Computed values

Calculations on Nb3Mo3CN5 (P3m1, #156) with MS-B86bl yield a density of states within about 0.4 eV of the Fermi energy of 0.445 states/eV per atom.
Calculations on the neutral N interstitial in NbVB (I4/mmm, #139) (30-atom supercell) with r2SCAN+SOC yield a density of states within about 0.4 eV of the Fermi energy of 0.371 states/eV per atom.